Compound & Symmetry & Case & Functional & Remark & Result \\
\hline
zinc-blende FeN & F-43m & - & HSE06 hybrid DFT & - & computed energy band gap 0.00 eV \\
Y3RhO7 & C2221 & - & SevenNet-l3i5 (machine-learned potential) & - & formation enthalpy -2.58 eV/atom \\
Zr3Pd5 & P4/mmm & Au substituting for Pd (site 2 of 3), 1 in 20 & HISS & - & D(E) averaged from about 0.4 eV below to about 0.4 eV above E$_{F}$ 0.393 states/eV per atom \\
Cs$_{2}$ScTlI$_{6}$ & R$\bar{3}$, #148 & substitutional Br on the I site, 1 in 18 & DFT (PBEsol) & - & substitution energy E$_{sub}$ -0.56 eV \\
CaLa$_{13}$Zr$_{2}$ & P4/mmm, #123 & far pair & HSEsol & doubtful: it includes the strain energy of another functional's geometry & pair binding energy (negative = bound) -0.168 eV \\
Cs$_{2}$NpBr$_{6}$ & Fm$\bar{3}$m, #225 & (111) face, 12.7 Å film & r2SCAN meta-GGA & - & magnetization M 0.33 μB per atom \\
NbMnFeAl & F$\bar{4}$3m, #216 & - & SevenNet-0 (machine-learned potential) & - & lowest zone-center optical phonon frequency (negative if imaginary) 171.7 cm⁻¹ \\
VCoPt$_{14}$ & P4/mmm, #123 & - & r2SCAN meta-GGA & - & lattice constant a 5.497 Å; c 7.915 Å \\
Ta$_{4}$WSe$_{10}$ & - & substitutional Bi on the Ta site (site 4 of 4) in a sheet, 1 in 8 & vdW-DF-cx & - & work function 5.48 eV \\
Sc$_{2}$AsTe & P6$_{3}$/mmc, #194 & (11$\bar{2}$0) face, 5.9 Å film & r2SCAN meta-GGA & - & work function 3.80 eV \\
Ru$_{2}$PtNiAl$_{4}$ & R$\bar{3}$m, #166 & (11$\bar{2}$0) face, 6.3 Å film & DFT (PBEsol) & - & work function 4.97 eV \\
Nb$_{5}$V & C2/m, #12 & - & r2SCAN meta-GGA & - & D(E) averaged from about 0.2 eV below to about 0.2 eV above E$_{F}$ 1.489 states/eV per atom \\
tungsten diboride & R$\bar{3}$m, #166 & (10$\bar{1}$1) face, 12.3 Å film & r2SCAN meta-GGA & - & surface energy γ 2.91 J/m2 \\
yttrium tetraboride & P4/mbm, #127 & substitutional vanadium on the Y site, 1 in 8 & r2SCAN meta-GGA & doubtful: it includes the strain energy of another functional's geometry & substitution energy E$_{sub}$ 4.47 eV \\
In$_{3}$GaAl$_{2}$As$_{6}$ & Cm, #8 & neutral Al-on-As antisite (next to 1 Al and 3 In), 36-atom cell & r2SCAN meta-GGA & doubtful & total spin magnetic moment of the cell 0.333 Bohr magnetons; largest atomic spin magnetic moment 0.059 Bohr magnetons \\
Sc$_{4}$Sn$_{2}$N & I4/mmm, #139 & - & r2SCAN+D3(BJ) & - & volume per atom 20.1 Å³/atom \\